First-principles data

Crystal  Space group  System  Functional  Remark  Specific surface energy [J/m²]
(311) fluorite-type AuIn₂ surface  -  5.9 Å thick layer  PET-OMat-S (machine-learned potential)  -  0.62
(110) AgIn₄ surface  I4/m  4.9 Å thick layer  HSE06 hybrid DFT  doubtful: it includes the strain energy of another functional's geometry  0.38
SrNi2Ge  R-3m  (10-10) surface, 9.4 Å film  r2SCAN meta-GGA  -  1.47
(001) yttrium hypocarbide surface  Fd3̄m  12.8 Å thick layer  r2SCAN+SOC  -  0.92
(110) Hf₂TaAu surface  P4/mmm  4.7 Å thick layer  PET-MAD-S 1.6 (machine-learned potential)  -  1.93
(010) TaW₃ surface  Immm  9.0 Å thick layer  r2SCAN meta-GGA  -  3.35
(100) ordered CdS₀.₄Te₀.₆ surface  Imm2  4.4 Å thick layer  r2SCAN+SOC  doubtful: it includes the strain energy of another functional's geometry  0.26
(001) MnP-type RhSb surface  -  6.3 Å thick layer  r2SCAN meta-GGA  -  0.99